DFT results

Cs5AgO2Te (P4/mmm), neutral Te-on-Ag antisite, 36-atom cell, from the pure elements by DFT (r2SCAN) -> formation energy E_f -0.7 eV
PbO2 (Pnma, #62), (100) slab, 12.2 Å slab by HSEsol+SOC -> computed bandgap 0.6 eV [experiment: bulk PbO2 (β, P42/mnm): optical gap 1.7 eV]